Computed values

According to PBEsol ΔSCF on HSE06 geometries, a Si atom (bonded to 3 Si at 2.37 Å; 2.2 Å from the defect's centre; 3.3 Å into the Si from the interface) at a Si vacancy (charge -2; 2.1 Å into the Si from the interface) in a stack of SiO2/Si(001) under 1.5% biaxial compressive strain (remark: atoms' shifts narrowly missed their lab check; one small model of the interface; the frozen core made Si's shifts 12% too large in test molecules) has a Si 2p core-level shift relative to the mean binding energy inside defect-free Si of -1.10 eV, a ΔE_init(Si 2p) relative to the mean binding energy inside the defect-free Si of -1.03 eV and a final-state contribution to the Si 2p core-level shift relative to the mean line inside defect-free Si of -0.07 eV.
At the r2SCAN+rVV10 level, ZrO2 + 12.5 at.% Y (cation basis), orthorhombic Pbca, antipolar, with 3.12% of O sites empty to balance the dopant charge (Zr28Y4O62 SQS supercell, one configuration, matched to the polar phase's (111) plane at +2% biaxial strain, own lowest-energy orientation) shows an effective coordination number of Y of 6.7, an average first-shell bond length of Y of 2.301 Å, an effective coordination number of Zr of 6.5, an average first-shell bond length of Zr of 2.151 Å, an effective coordination number of O of 3.4 and an average first-shell bond length of O of 2.163 Å.